DFT results

crystal  space group  method  remark  energy of mixing from NbAl2 and ZrAl2 in the P6/mmm structure [meV/atom]
hexagonal ZrNbAl₄  P6/mmm  HISS+SOC  doubtful: the cell and its end members may not have kept one structure  47.22